Calculated properties

crystal, symmetry, case, functional, remark, result, observed
tetragonal intermetallic TiCu, P4/mmm, -, r²SCAN, -, average Fermi velocity 3.788 10⁵ m/s; highest spin moment of any atom 0.587 μB, -
kesterite Ag2ZnSiSe4, -, +2% [100] uniaxial strain, PBE, -, c 10.93 angstrom; calculated density 5.197 g/cm3; mean nearest-neighbour distance 2.433 angstrom; shortest Ag–neighbor distance in the first coordination shell 2.655 angstrom; longest center-to-vertex distance in the Ag coordination polyhedron 2.709 angstrom; mean lateral strain ε_lat -0.804 %, -
orthorhombic CsHClF, Ima2, -, PBEsol, -, volume 24 A^3/atom, -
ice VIII (dihydrogen monoxide), I41/amd, (001) in-plane biaxial strain of +0.5%, PBE+D3(BJ), -, ε_s 5, "unstrained H2O (ice I, P63/mmc): static permittivity = 99"
MoNbCo6, P4/mmm, -, SevenNet-l3i5 (machine-learned potential), without LO-TO splitting, highest Γ-point phonon frequency 276 1/cm, -
Hf2VCN2, Imm2, -1.5% biaxial strain in the (010) plane, PBEsol, not the ground state; doubtful, computed band gap E_g 0.0 eV, -
tetragonal intermetallic CoNiAl4, P4/nmm, -, PBE, -, volume 15 A^3/atom, -
InAuP2, P-4m2, on the lattice of InGaP2, PBE, -, lowest zone-centre optic mode frequency (negative when imaginary) 55.99 1/cm, -
monoclinic Mg10GeBi, C2, (001) in-plane biaxial strain of +0.8%, LDA, -, D(E) averaged from about 0.4 eV below to about 0.4 eV above E_F 0.420 states/eV per atom; direction-averaged in-plane stress σ_ip (positive for tension) 0.568 GPa, -
rhombohedral AuSbTe2, R3m, (11-20) in-plane biaxial strain of -4.5%, PET-OMAD-S (machine-learned potential), -, strain-induced change in total energy 32.90 meV/atom; direction-averaged in-plane stress σ_ip (positive for tension) -4.800 GPa, -
monoclinic intermetallic Co3Cu2, C2/m, -, PBEsol, -, net magnetic moment μ 1.0 Bohr magnetons per atom, -
cubic rubidium tungsten oxide RbW2O6, Fd-3m, (001) in-plane biaxial strain of +0.8%, LDA, -, calculated density 6.730 g/cm3; mean nearest-neighbour distance 2.061 angstrom; shortest O–neighbor distance in the first coordination shell 1.917 angstrom; longest center-to-vertex distance in the O coordination polyhedron 1.927 angstrom; (001) out-of-plane strain -0.597 %, -